DFT results

1. zirconium oxysulfate (ZrO(SO4)) (I-4m2, #119): GGA-PBEsol highest piezoelectric coupling k² for thickness-shear vibration 6.6 %, highest e31,f of a substrate-clamped film 2.17 C m⁻², (e31,f²/ε)_max 10.6 GPa
2. lithium tetrachlorogallate (LiGaCl4) (I-4, #82): r²SCAN highest piezoelectric coupling k² for thickness-shear vibration 4.3 %, highest e31,f of a substrate-clamped film 0.12 C m⁻², (e31,f²/ε)_max 0.4 GPa